[HSE06 on r2SCAN geometries] amorphous multicomponent oxide with In, Ga and Zn cations in a mole ratio of 1:1:2, O atom (bonded to 1 In and 2 Ga; 3.73 Å from the defect) at interstitial H (charge +1; as a hydroxyl; nearest metals Ga at 2.5 Å, In at 2.7 Å, Zn at 2.7 Å, Zn at 2.7 Å and Zn at 2.9 Å) (remark: such values missed their lab check; a learned potential made the glass): nuclear quadrupole coupling constant C_Q of ¹⁷O = 4.97 MHz
[DFT-HSE06] an O vacancy with added F near the interface of amorphous La2O3 on amorphous SiO2, 0.5 Å into the amorphous La2O3 from interface 1 (remark: one site in one model; not checked against measurements): E_bind of F (isolated-atom reference, positive = stable against loss of the atom), same charge +1 with and without the atom = 6.71 eV, energy required to remove the F atom to a free atom, with the Fermi level at midgap of amorphous La2O3 = 6.49 eV
[r2SCAN on HSE06 geometries] zircon (ZrSiO4), vacancy-aluminum pair (VO–AlSi), charge 0, spin 1/2, about Cs symmetry, nucleus: O with 1 Al at 1.71 Å and 2 Zr at 2.12 to 2.14 Å, 1.71 Å from the atom with the most spin (remark: in a test radical the isotropic part was over 25% off the all-electron value): isotropic hyperfine interaction with the oxygen-17 nucleus = -33.3 MHz, axial component of the ¹⁷O hyperfine tensor, (A∥ − A_iso)/2 = -8.31 MHz
[DFT-HSE06] C in Fd-3m, silicon-beryllium pair (SiC–BeC), ground-state configuration in each charge state: shift of the defect formation energy on -1.5% hydrostatic volume change, q = -1, Fermi level pinned at the valence band maximum = 498 meV, shift of the defect formation energy on +1.5% hydrostatic volume change, q = -1, Fermi level pinned at the valence band maximum = -493 meV, formation energy relative to the unstrained crystal at -2% biaxial strain in the (001) plane, most stable orientation, defect charge -1, Fermi energy at the valence band edge = 998 meV, formation energy relative to the unstrained crystal at +2% biaxial strain in the (001) plane, most stable orientation, defect charge -1, Fermi energy at the valence band edge = -1431 meV, E_form(ε = -1%) − E_form(ε = 0), uniaxial σ ∥ [110], q = -1, E_F = E_V, lowest-energy orientation = 159 meV, E_form(ε = +1%) − E_form(ε = 0), uniaxial σ ∥ [110], q = -1, E_F = E_V, lowest-energy orientation = -418 meV
[transition-state theory on rev-vdW-DF2//r2SCAN+rVV10] bare Al(111), reaction AlMe2* → AlMe* + Me* (further dissociation; following AlMe3 → AlMe2* + Me*; the grafted Al is bonded to two Al of the surface), 1.10 nm² cell (remark: not checked against measurements): log10 k (k in s⁻¹) at 100 °C = 7.8, log10 k (k in s⁻¹) at 200 °C = 8.6, log10 k (k in s⁻¹) at 300 °C = 9.2, log10 k (k in s⁻¹) at 400 °C = 9.5
[PBEsol ΔSCF on r2SCAN+rVV10 geometries] bare zinc-blende ZnS(110), surface Zn atom (bonded to 3 S, and to Cl and Hf of the adsorbate; 0.5 Å below the adsorbate-free surface's top heavy atom) beside intact adsorbed HfCl4, coverage = 0.82/nm2 (remark: its lab check passed, but had no case like this; its calibration, in a metal, may not carry over): E_B(Zn 2p3/2) (adsorbate-free surface E_vac = 0, calibrated to one experimental line) = 1027.41 eV
[RPBE//rev-vdW-DF2] dissociation of adsorbed H2O into OH* and H* on Ru(10-15) bearing 1.2 2,4-dimethylpentadienyl per nm², 1.69 nm² cell, dmpd: 2,4-dimethylpentadienyl (remark: any barrier to entering the layer is left out): saddle-point energy with respect to the gaseous reactant = 0.38 eV
[DD-PBE0 on HSE06 geometries] Si, lithium-platinum pair (Li_i–Pt_Si), charge -1, spin 1, about Cs symmetry, nucleus: Si with 1 Pt at 2.35 Å, 3 Si at 2.35 to 2.40 Å and 1 Li at 2.69 Å, 2.35 Å from the atom with the most spin, mean of 2 alike (remark: the ground state is unsure; sensitive to the k-mesh; rough, as it's sensitive to the k-mesh; the isotropic part lacks core polarization): isotropic ²⁹Si hyperfine parameter A_iso = -66.5 MHz, axial component b of the ²⁹Si hyperfine tensor (A∥ = a + 2b) = -9.30 MHz
[HSE06-D3(BJ)//r2SCAN+rVV10] (101) face of α-cristobalite (SiO2) bearing 4.9 single silanols (≡Si–OH) per square nanometre, reaction Zr-O-H* + InMe3 → Zr-O-InMe2* + CH4 (next cycle's ligand exchange; following O-H* + ZrCl4 → O-ZrCl3* + HCl and then O-ZrCl3* + H2O → O-ZrCl2(OH)* + HCl and then O-ZrCl2(OH)* + H2O → O-ZrCl(OH)2* + HCl and then O-ZrCl(OH)2* + H2O → O-Zr(OH)3* + HCl; the grafted Zr is bonded to one O and one OH of the surface), periodic cell with a 1.63 nm² cross section (remark: not checked against measurements; other bonds change too): reaction energy after byproduct desorption, relative to the separated reactants = -1.71 eV, ΔE (separated reactants → adsorbed products, before desorption) = -1.84 eV, energy change on desorption of the product molecule (adsorbed → gas) = 0.12 eV
[ωB97M-V/SMD//B3LYP-D4 with no outer waters] [Ge(C2O4)3]²⁻ in aqueous solution, octahedral, singlet, ligand bound by 6 carboxyl O; ligand, in any protonation state: oxalate: highest occupied orbital eigenvalue ε_H = -10.420 eV, LUMO energy (may be a diffuse state) = 0.535 eV, gas-to-solution transfer energy (continuum solvent model) = -613.0 kJ mol⁻¹, μ (center-of-mass origin) = 0.05 D
[DFT-r2SCAN] hexagonal La2O3 in P-3m1, zirconium-hafnium pair (ZrLa–HfLa), 0 charge state, on the oxygen site with 4 lanthanum neighbors between 2.37 and 2.45 Å: Bader charge on a single O atom at 1.3 Å from the defect centre = -1.37 e, Bader charge on a single O atom at 1.6 Å from the defect centre = -1.38 e, O Bader charge averaged over 2 atoms located 2.7 Å from the center of the defect = -1.38 e, La Bader charge averaged over 2 atoms located 2.8 Å from the center of the defect = 2.10 e, O Bader charge averaged over 2 atoms located 3.1 Å from the center of the defect = -1.37 e, O Bader charge averaged over 2 atoms located 3.6 Å from the center of the defect = -1.40 e
[PBEsol ΔSCF on r2SCAN+rVV10 geometries] hydroxylated monoclinic HfO2(-111), with 2.3 terminal OH, 2.3 bridging OH and 2.3 H2O per nm², Cl atom (bonded to Hf, and to Hf of the surface) of intact adsorbed HfCl4, coverage 0.76 per nm² (remark: not checked against measurements; a bond of the surface opens): Cl 2p3/2 binding energy minus that of Cl bonded to Hf in gaseous HfCl4 = -2.16 eV
[RPBE//rev-vdW-DF2] Al(CH3)2Cl* on acac-precovered Al3Sc(111) (mixed Al–Sc termination, 2.5 acac ligands/nm²), 2.03 nm² cell, acac: acetylacetonate (remark: the same calculation in rev-vdW-DF2 missed its lab check on clean surfaces; an adsorbed state may be short-lived; the clean surface's cell may differ in width; it binds differently on the clean surface): change in adsorption energy relative to the clean surface (positive = weaker binding) = -0.22 eV
[transition-state theory on rev-vdW-DF2//r2SCAN+rVV10] hydroxylated α-Al2O3(0001), with 15.3 bridging OH per nm², reaction O-H* + GeF4 → O-GeF3* + HF (first ligand exchange), 1.37 nm² cell (remark: r2SCAN+rVV10 missed its lab check on barriers; the products lie above the transition state): log10 of k in s⁻¹ for the step from an intermediate over the barrier at 100 °C = 6.7, log10 of k in s⁻¹ for the step from an intermediate over the barrier at 200 °C = 8.1, log10 of k in s⁻¹ for the step from an intermediate over the barrier at 300 °C = 8.9, log10 of k in s⁻¹ for the step from an intermediate over the barrier at 400 °C = 9.6
[DD-r2SCAN + one-dimensional multiphonon theory with HSE06 coupling] ZnGaInO4 in P2/m, zinc-nitrogen pair (ZnGa–NO), cation-ordered structure, O site coordinated by 2 Ga + 2 Zn, average distance 1.99 Å, total magnetic moment 2 μB for q = +2 and 1 μB for q = +1, metastable configuration for q = +1 (remark: one charge is never the lowest (negative U); depends on where the coupling is taken; such values missed their lab check badly, and real capture can be far faster): direct multiphonon-emission cross section for valence-band hole capture at 300 K, q = +1 = 1.5e-23 cm²
[r2SCAN + transition-state theory with a kT/h prefactor] single oxygen vacancy near the interface between (100)-oriented orthorhombic Hf0.5Zr0.5O2 and the amorphous Al2O3 beneath it, 2.3 Å into the amorphous Al2O3 from interface 1, total charge +1, reaction: H in the O vacancy → the vacancy + H on a nearby anion (remark: one path at one site in one model; not checked against measurements): decadic logarithm of the forward rate constant in 1/s, corrected for zero-point energy, at 125 °C = -29.9, decadic logarithm of the forward rate constant in 1/s, corrected for zero-point energy, at 400 °C = -12.2
[CCSD(T) with measured sublimation enthalpies] reaction Ir(CH2CHCH2)3(g) → Ir(s) + CH2CCH2(g) + 3 C2H2(g) + 5/2 H2(g): 298 K reaction enthalpy = 6.76 eV
[rev-vdW-DF2] reaction Al(CH3)2Cl* + Ti(CH3)Cl3* → Al(CH3)2Cl2* + Ti(CH3)Cl2* on the Al-terminated Al3Ti(110) surface (remark: this method missed its lab check; an adsorbate has partly split; further bonds break past the saddle): activation barrier with respect to the separately adsorbed reactants = 0.73 eV
[DFT-PBEsol] polar orthorhombic (Pca21) Hf0.5Zr0.5O2 with Mg on 6.25% of the cation sites and compensating vacancies on 3.12% of the O sites, Hf15Zr15Mg2O62 SQS (one configuration), (111) film strained biaxially by +2%, collective polarization reversal with role reversal of polar and spacer layers (remark: the same calculation in r2SCAN+rVV10 missed its lab check; real films switch at far lower fields): intrinsic coercive field from the maximum slope of the switching path, forward = 9.2 MV/cm, backward intrinsic coercive field (maximum-slope estimate from the switching path) = 5.2 MV/cm
[r2SCAN + Boltzmann transport] Ni4W in I4/m (remark: this method missed its lab check): electron mean free path λ along a at 295 K, from the ρλ product and the phonon-limited resistivity = 4.57 nm, c-axis electron mean free path at 295 K, ρλ/ρ_ph = 4.81 nm, λ_e along a (current-weighted, T = 295 K) = 5.22 nm, current-weighted electron MFP along c at 295 K = 5.40 nm
[DFT-HSE06] rutile TiO2 in P42/mnm, iridium on the titanium site (IrTi), charge +3, spin 1, about D2h symmetry, nucleus: O with 1 Ir at 1.88 Å and 2 Ti at 2.09 Å, 1.88 Å from the atom with the most spin, mean of 4 alike (remark: the ground state is unsure): atomic p spin population ρ_p (PAW sphere) = 0.229 electrons
[HSE06 on r2SCAN geometries] amorphous multicomponent oxide with In, Ga and Zn cations in a mole ratio of 1:3:6, O atom (bonded to 2 Ga and 2 Zn; 3.11 Å from the defect) at an O vacancy (charge 0; the missing O was bonded to 4 Zn; nearest metals Zn at 1.6 Å, Zn at 1.8 Å, Zn at 1.9 Å, Zn at 2.6 Å and Ga at 3.5 Å) (remark: such values missed their lab check; a learned potential made the glass): nuclear quadrupole coupling constant C_Q of ¹⁷O = 3.64 MHz
[DFT-HSE06] monoclinic ZrO2, yttrium-chlorine pair (YZr–ClO), ground-state configuration in each charge state (remark: not checked against measurements): ΔV_rel (q = -1, E_F = E_V) = 11.4 Å³, trace of the relaxation volume tensor for q = -1, E_F at the CBM = 12.0 Å³
[r2SCAN+rVV10] bare GaAs(110) slab, etch step *GaCl + HCl(g) → *GaCl-Cl + H (on 1 As), where Cl is shared with Ga (HCl splitting its H-Cl bond; once the site has reacted with 1 HCl), periodic slab with a lateral area of 1.35 nm² (remark: charges from the smooth valence density): Σq_Bader (gas-derived atoms, products adsorbed) = -0.82 e